DFT results

[harmonic transition-state theory on optB88-vdW//rev-vdW-DF2] surface reaction CH2N_ads → HCN_ads + H_ads on single-crystal Ru(10-15) (remark: the same calculation in rev-vdW-DF2 missed its lab check on barriers): log₁₀ of the forward rate constant k_f (s⁻¹) at 200 °C = 10.8, log₁₀ of the forward rate constant k_f (s⁻¹) at 300 °C = 11.2, log₁₀ of the forward rate constant k_f (s⁻¹) at 400 °C = 11.5, log10 k_b (s⁻¹ per site, unit coverages) at 300 °C = 6.1
[harmonic transition-state theory on optB88-vdW//rev-vdW-DF2] reaction Mo((CH3)3CN)2(N(CH3)2)2* → Mo((CH3)3CN)(N(CH3)2)2* + (CH3)3CN* on Mo(110) precovered with 4.6 H per nm², periodic surface cell of 1.75 square nanometres (remark: the same calculation in rev-vdW-DF2 missed its lab check on clean surfaces' barriers; may be too fast, as any rise to the separated fragments isn't counted): log₁₀ of the forward rate constant k_f (s⁻¹) at 200 °C = 8.2, log₁₀ of the forward rate constant k_f (s⁻¹) at 300 °C = 9.1, log₁₀ of the forward rate constant k_f (s⁻¹) at 400 °C = 9.8, log10 of the reactive sticking coefficient at 300 °C, neglecting site blocking by the layer = 0.0
[harmonic transition-state theory on optB88-vdW//rev-vdW-DF2] surface reaction SiHCl2_ads → SiHCl_ads + Cl_ads on single-crystal Rh(211) (remark: the same calculation in rev-vdW-DF2 missed its lab check on barriers): log₁₀ of the forward rate constant k_f (s⁻¹) at 200 °C = 12.2, log₁₀ of the forward rate constant k_f (s⁻¹) at 300 °C = 12.2, log₁₀ of the forward rate constant k_f (s⁻¹) at 400 °C = 12.3, log10 k_b (s⁻¹ per site, unit coverages) at 300 °C = 5.2
[harmonic transition-state theory on optB88-vdW//rev-vdW-DF2] formation of cyclo[CH2CH2CH2CHCHCH]* and H* from cyclo[CH2CH2CH2CH2CHCH]* on the Ir(111) facet (remark: the same calculation in rev-vdW-DF2 missed its lab check on barriers): log₁₀ of the forward rate constant k_f (s⁻¹) at 200 °C = 9.8, log₁₀ of the forward rate constant k_f (s⁻¹) at 300 °C = 10.4, log₁₀ of the forward rate constant k_f (s⁻¹) at 400 °C = 10.9, log10 k_b (s⁻¹ per site, unit coverages) at 300 °C = 4.6, log₁₀ of the surface reaction probability per collision from the gas phase at 300 °C = 0.0